Simulation summary

According to PET-OMAD-S (machine-learned potential), CuPd₁₂PtTaV [#71] has a shear modulus (Hill average) of 77.26 GPa, a Young's modulus (Hill average) of 205.9 GPa, a highest zone-centre vibration of the computed cell of 223.0 cm⁻¹, an energy of mixing from V2CuPtPd12 and Ta2CuPtPd12 in the I4/mmm structure of 1.670 meV/atom, a Poisson's ratio (Hill average) of 0.333 and a longitudinal speed of sound in a polycrystal of 4.910 km/s. At the MACE-MPA-0 (machine-learned potential) level, Cd₂GeO₆Si [#146] shows a shear modulus (Hill average) of 54.60 GPa, a Young's modulus (Hill average) of 146.3 GPa, a highest zone-centre vibration of the computed cell of 698.8 cm⁻¹, an energy of mixing from CdSiO3 and CdGeO3 in the R-3 structure of 6.184 meV/atom, a Poisson's ratio (Hill average) of 0.340 and a longitudinal speed of sound in a polycrystal of 6.016 km/s. At the PET-OMAD-S (machine-learned potential) level, C₂Hf₃N₄Ti₅ [#1] shows a shear modulus (Hill average) of 115.0 GPa, a Young's modulus (Hill average) of 289.2 GPa, a highest zone-centre vibration of the computed cell of 724.8 cm⁻¹, an energy of mixing from Hf4CN2 and Ti4CN2 in the P1 structure of 23.76 meV/atom, a Poisson's ratio (Hill average) of 0.258 and a longitudinal speed of sound in a polycrystal of 6.400 km/s. At the SevenNet-l3i5 (machine-learned potential) level, Zr8Ir3Rh3Co2 [Cm] shows a shear modulus (Hill average) of 24.33 GPa, a Young's modulus (Hill average) of 69.23 GPa, a highest zone-centre vibration of the computed cell of 204.3 cm⁻¹, an energy of mixing from Zr4Rh3Co and Zr4Ir3Co in the Pm structure of -7.756 meV/atom, a Poisson's ratio (Hill average) of 0.422 and a longitudinal speed of sound in a polycrystal of 4.275 km/s. At the SevenNet-0 (machine-learned potential) level, Hf4CoZn [P4/mmm] shows a shear modulus (Hill average) of 10.74 GPa, a Young's modulus (Hill average) of 31.26 GPa, an elastic constant C11 of 127.3 GPa, an elastic constant C12 of 119.3 GPa, an elastic constant C13 of 105.2 GPa and an elastic constant C33 of 127.8 GPa. According to MACE-MPA-0 (machine-learned potential), Ag₃PdSn₂Zr₂ [#224] has a shear modulus (Hill average) of 18.76 GPa, a Young's modulus (Hill average) of 53.35 GPa, a highest zone-centre vibration of the computed cell of 190.9 cm⁻¹ and a Poisson's ratio (Hill average) of 0.422. At the PET-OMat-S+D3(BJ) (machine-learned potential) level, Hf₂PtS₂Se₄ [#8] shows a shear modulus (Hill average) of 23.35 GPa, a Young's modulus (Hill average) of 58.69 GPa, a highest zone-centre vibration of the computed cell of 312.6 cm⁻¹ and a Poisson's ratio (Hill average) of 0.257. At the EAM (force field) level, Au₂Ta₅W [#115] shows a shear modulus (Hill average) of 60.47 GPa, a Young's modulus (Hill average) of 164.8 GPa, a highest zone-centre vibration of the computed cell of 210.2 cm⁻¹, an energy of mixing from W3Au and Ta3Au in the Pm-3n structure of -5.888 meV/atom, a Poisson's ratio (Hill average) of 0.362 and a longitudinal speed of sound in a polycrystal of 4.108 km/s.